tetragonal Mg2Ni5ZnB in No. 139 / r²SCAN / enthalpy of formation -0.21 eV/atom
LiBH4 in Cc / PBE / enthalpy of formation -0.33 eV/atom [lab value: LiBH4 (Pnma): formation enthalpy -186.6 kJ/mol (298 K)]
AcBiTe in Pnma / r²SCAN / enthalpy of formation -1.44 eV/atom
Zr2RuPtBi2 in I-42d / r²SCAN / enthalpy of formation -0.73 eV/atom
LiOH in Cc / r²SCAN+rVV10 / enthalpy of formation -1.58 eV/atom [lab value: LiOH (P4/nmm): formation enthalpy -484.93 kJ/mol (298.15 K)]
monoclinic KSbB2O6 in No. 9 / PBE / enthalpy of formation -2.02 eV/atom
rhombohedral KCuSe in No. 167 / r²SCAN+rVV10 / enthalpy of formation -0.69 eV/atom
cubic AgInCr4Se8 in No. 216 / r²SCAN / enthalpy of formation -0.78 eV/atom